Computed values

## FeSn2SbO8 (Immm)
r2SCAN+U results
rigidity modulus: 100 GPa
Young's modulus: 259 GPa

## V2BrClF4 (P2/m), temperature: 300
HSE06+D3 results
remark: without scattering by spins, k-mesh untested
phonon thermal conductivity in the direction of highest conductivity at 300 K from HSE06 Boltzmann transport calculations: 11.27 W/m·K
HSE06-BTE average κ_lat at 300 K with no isotope scattering: 7.60 W/m·K
aa component of the lattice thermal conductivity tensor at 300 K (phonon Boltzmann equation, DFT-HSE06): 0.85 W/m·K
lattice thermal conductivity along the b axis at 300 K from the Boltzmann transport equation with HSE06: 11.27 W/m·K
c-axis lattice thermal conductivity at 300 K from the Boltzmann transport equation with HSE06: 10.53 W/m·K

## manganese germanium diphosphide (I-42d), (001) face
r2SCAN meta-GGA results
remark: may be polar
surface energy σ: 1.19 J/m^2

## sodium niobate (Pc)
r2SCAN meta-GGA results
compression modulus: 109 GPa
experiment: NaNbO3 (Pbcm): bulk modulus = 157.5 GPa (298 K)

## SnCs2I2Cl4 (I4/mmm)
HSEsol, of the electrons alone, at long wavelengths results
optical anisotropy Δn: 0.099
index of refraction (n): 1.790

## thallium rhenium technetium sulfide (Tl2ReTcS4) (P1)
r2SCAN+rVV10 results
E_form: -0.59 eV per atom

## barium ruthenium phosphide (BaRu4P12) (Im-3)
r2SCAN meta-GGA results
rigidity modulus: 105 GPa
Young's modulus: 259 GPa

## GaZr2NbO8 (I-42m)
r2SCAN meta-GGA results
magnetization M: 0.00 μB per atom